DFT results

Formula; Symmetry; Method; Enthalpy of formation [eV atom⁻¹]
Cu2CaSeS; C2/m; HSE06; -1.07
ScRhNiGa; F-43m; HSE06; -0.85